Compound, Symmetry, Functional, Formation energy [eV atom⁻¹]
CaNiZnGe2, I-4m2, DFT (r2SCAN), -0.46
I6 Li1 Ti2, "P-1, no. 2", r2SCAN+U+rVV10, -1.04